Mg7BeC16 in Immm, middle pair
functional: AM05
remark: doubtful: it includes the strain energy of another functional's geometry
pair interaction energy (negative = attractive): -0.261 eV

Ba-Pd-Cu compound Ba8Pd3Cu in #166
functional: r2SCAN+rVV10
density of electronic states g(E) within roughly 0.4 eV on either side of the Fermi level: 0.771 states/eV per atom

molybdenum nitride (Mo3N2) in #166, carbon at the nitrogen position (CN), 1 out of 14
functional: DFT (LDA)
density of electronic states g(E) within roughly 0.4 eV on either side of the Fermi level: 0.522 states/eV per atom

gold copper fluoride (AuCuF6) in #14
functional: DFT (PBEsol)
remark: doubtful: the gap is so narrow that the bands may be crossed or inverted
calculated VBM–CBM gap: 0.10 eV

tantalum niobium nitride (Ta3Nb5N12) in #6
functional: DFT (r2SCAN)
V/N: 10.0 Å3/atom

Ti2NbCN2(001) surface in #139, 12.8 Å thin film
functional: HSE12
remark: doubtful: it includes the strain energy of another functional's geometry
surface energy per unit area: 1.41 J/m²

luzonite Cu3AsS4, magnesium at the copper position (MgCu) (site 1 of 2), 1 out of 15
functional: DFT (LDA)
density of electronic states g(E) within roughly 0.4 eV on either side of the Fermi level: 0.276 states/eV per atom

Hf3Zr4N7 in C2/m, neutral Hf vacancy (site 1 of 2), 42-atom cell
functional: DFT (PBEsol)
density of electronic states g(E) within roughly 0.4 eV on either side of the Fermi level: 0.290 states/eV per atom

Ni2AuZn in Pmmn, (100) surface, 8.5 Å film
functional: DFT (r2SCAN)
mean nearest-neighbour (NN) spacing: 2.542 angstrom
shortest interatomic distance: 2.517 angstrom

Ni-Ga-Al compound Ni6GaAl5 in #65, neutral gallium-on-nickel antisite defect (GaNi) (next to 6 Al and 2 Ga), 36-atom supercell
functional: hybrid DFT (HSE06)
density of electronic states g(E) within roughly 0.4 eV on either side of the Fermi level: 0.269 states/eV per atom

yttrium platinum silicide (Y2PtSi3) in #69, neutral missing platinum atom (VPt), 24-atom supercell
functional: HSEsol+SOC
density of electronic states g(E) within roughly 0.4 eV on either side of the Fermi level: 0.307 states/eV per atom

Cd3HgS3Se in Cm, (010) surface, 8.4 Å film
functional: MACE-MPA-0 (machine-learned potential)
surface energy per unit area: 0.21 J/m²

MgNiO3 in R-3, (0001) surface, 13.5 Å film
functional: hybrid DFT (HSE06)
ionisation energy: 8.11 eV

paraguanajuatite (Bi2Se3), yttrium at the bismuth position (YBi), 1 out of 14
functional: PET-OMAD-S (machine-learned potential)
remark: doubtful: it includes the strain energy of another functional's geometry
substitutional energy: -3.54 eV

MgV2O2F8 in C2/m, sheet, 1 layer
functional: DFT (LDA)
ionisation energy: 9.96 eV

Mg3Rh2Zn4 in C2/m, (100) surface, 12.5 Å film
functional: hybrid DFT (HSE06)
density of electronic states g(E) within roughly 0.2 eV on either side of the Fermi level: 0.257 states/eV per atom